Computed values

| Formula | Space group | System | Method | Bader charge of Al (one atom 2.7 Å from the defect's centre) [e] | Bader charge of O (one atom 3.0 Å from the defect's centre) [e] | Bader charge of O (one atom 3.2 Å from the defect's centre) [e] | Bader charge of O (one atom 3.5 Å from the defect's centre) [e] | Bader charge of Al (one atom 3.6 Å from the defect's centre) [e] | Bader charge of Al (one atom 4.2 Å from the defect's centre) [e] |
|---|---|---|---|---|---|---|---|---|---|
| alpha-Al2O3 | R-3c | N on O's site next to N on O's site, charge 0 | r2SCAN | 2.50 | -1.68 | -1.68 | -1.68 | 2.49 | 2.51 |